Calculated properties

[r2SCAN meta-GGA] Nb2W6Mo3 (space group C2/m): elastic constant (C44) = 142 GPa, elastic constant (C55) = 140 GPa, elastic constant (C66) = 126 GPa, elastic constant (C15) = 21.5 GPa, elastic constant (C25) = -22.4 GPa, elastic constant (C35) = 5.2 GPa
[r²SCAN+rVV10] Pd2Bi3 (space group R-3c, rhombohedral): permittivity at 633 nm (ε1) = -18, permittivity at 633 nm (ε2) = 18
[r²SCAN with spin–orbit coupling] Nb2V3Fe (space group P63/mmc): magnetic anisotropy constant = -0.64 MJ/m³, magnetic anisotropy energy = -0.35 meV per magnetic atom, spin magnetisation = 0.11 T
[r2SCAN meta-GGA] CrNi3Rh4 (space group Pmma): states at the Fermi level per eV per atom of its element (Cr 3d) = 1.08, states at the Fermi level per eV per atom of its element (Ni 3d) = 1.33, states at the Fermi level per eV per atom of its element (Rh 4d) = 0.93
[r2SCAN meta-GGA] WMn4Ru (space group F-43m, cubic): largest spin moment within a sphere = 2.23 μB, mean spin splitting in the top 1 eV of filled states = 0.161 eV, mean spin splitting in the bottom 1 eV of empty states = 0.15 eV, best other order less best altermagnet = 38 meV per magnetic atom
[r2SCAN meta-GGA] Hf2Zr (space group Cmcm, orthorhombic): wavelength (dip in reflectance) = 670 nm, reflectance (dip in reflectance) = 56 %
[r2SCAN meta-GGA] cubic Laves phase YbFe2 (space group Fd-3m): plasma frequency = 1.93 eV, rms Fermi velocity = 1.56 ×10⁵ m/s, resistivity times mean free path = 22.0 ×10⁻¹⁶ Ω m²
[r2SCAN meta-GGA] YHfIr (space group Pnma): interband ε2 (3 eV) = 14, interband ε2 (5 eV) = 12